First-principles data

| Formula | Symmetry | Method | 4s-projected electron count per Ga site in the occupied bands | Occupied Ga 4s band center relative to the Fermi level [eV] | 4p-projected electron count per Ga site in the occupied bands | Occupied Ga 4p band center relative to the Fermi level [eV] |
|---|---|---|---|---|---|---|
| ScHfPd4Ga2 | P-6m2 | DFT-r2SCAN | 1.2 | -6.82 | 2.4 | -3.10 |